DFT results

PBEsol gives InGaNAs(11$\bar{2}$0) in No. 160 (thickness t = 5.4 Å) an avg. NN distance r$_{NN}$ of 2.152 Å, a slab thickness between the outermost nuclei of 4.737 Å and a shortest nearest-neighbor distance of 1.896 Å.

PBE gives a (111) film of Co (about 8 Å thick, with Ni for the outermost Co) an avg. NN distance r$_{NN}$ of 2.469 Å, a vertical distance between the top and bottom atoms of 6.016 Å and a distance from a substituent to the closest unsubstituted atom of the slab of 2.470 Å.

r2SCAN predicts that RuPt(100) in No. 31 (thickness t = 8.2 Å) has an avg. NN distance r$_{NN}$ of 2.578 Å, a slab thickness between the outermost nuclei of 6.757 Å and a shortest nearest-neighbor distance of 2.451 Å.

PBEsol predicts that the (010) surface of Mg4Se3Te in Cm (10.7 Å film) has an avg. NN distance r$_{NN}$ of 2.556 Å, a slab thickness between the outermost nuclei of 9.370 Å and a shortest nearest-neighbor distance of 2.489 Å.

PBEsol gives AgCu$_{2}$Sn$_{2}$(100) in No. 12 (thickness t = 3.9 Å) an avg. NN distance r$_{NN}$ of 2.666 Å, a slab thickness between the outermost nuclei of 2.981 Å and a shortest nearest-neighbor distance of 2.640 Å.

LDA gives MgSn(100) in No. 59 (thickness t = 5.3 Å) an avg. NN distance r$_{NN}$ of 2.896 Å, a slab thickness between the outermost nuclei of 3.304 Å and a shortest nearest-neighbor distance of 2.866 Å.

PBEsol gives CaSn(010) in No. 63 (thickness t = 17.2 Å) an avg. NN distance r$_{NN}$ of 3.078 Å, a slab thickness between the outermost nuclei of 14.28 Å and a shortest nearest-neighbor distance of 2.917 Å.

PBE predicts that a film, in (001) orientation, of MoGe$_{2}$ (thickness ≈ 12 Å, Al substituted for the outermost Ge) has an avg. NN distance r$_{NN}$ of 2.660 Å, a vertical distance between the top and bottom atoms of 10.88 Å and a distance from a substituent to the closest unsubstituted atom of the slab of 2.606 Å.

r2SCAN predicts that HfTa$_{2}$Si$_{6}$(001) in No. 21 (thickness t = 13.3 Å) has an avg. NN distance r$_{NN}$ of 2.577 Å, a slab thickness between the outermost nuclei of 11.23 Å and a shortest nearest-neighbor distance of 2.551 Å.

r2SCAN gives ZrTiO$_{4}$(100) in No. 51 (thickness t = 5.8 Å) an avg. NN distance r$_{NN}$ of 1.921 Å, a slab thickness between the outermost nuclei of 4.968 Å and a shortest nearest-neighbor distance of 1.796 Å.

PBE gives HfIrSi$_{2}$(110) in No. 31 (thickness t = 9.9 Å) an avg. NN distance r$_{NN}$ of 2.490 Å, a slab thickness between the outermost nuclei of 9.632 Å and a shortest nearest-neighbor distance of 2.291 Å.

r2SCAN predicts that beta-Ge$_{3}$N$_{4}$(0001) (thickness t = 7.7 Å) has an avg. NN distance r$_{NN}$ of 1.794 Å, a slab thickness between the outermost nuclei of 6.818 Å and a shortest nearest-neighbor distance of 1.721 Å.

PBEsol gives β-RuP$_{4}$(001) (thickness t = 11.6 Å) an avg. NN distance r$_{NN}$ of 2.214 Å, a slab thickness between the outermost nuclei of 10.71 Å and a shortest nearest-neighbor distance of 2.184 Å.

PBEsol gives the (010) surface of Ge5SSe2Te2 in Cm (4.0 Å film) an avg. NN distance r$_{NN}$ of 2.586 Å, a slab thickness between the outermost nuclei of 3.032 Å and a shortest nearest-neighbor distance of 2.419 Å.

r2SCAN predicts that Ga$_{2}$AlSb$_{3}$(11$\bar{2}$0) in No. 156 (thickness t = 4.4 Å) has an avg. NN distance r$_{NN}$ of 2.610 Å, a slab thickness between the outermost nuclei of 2.763 Å and a shortest nearest-neighbor distance of 2.603 Å.

PBE gives Si$_{5}$C(11$\bar{2}$0) in No. 156 (thickness t = 3.6 Å) an avg. NN distance r$_{NN}$ of 2.045 Å, a slab thickness between the outermost nuclei of 2.645 Å and a shortest nearest-neighbor distance of 1.800 Å.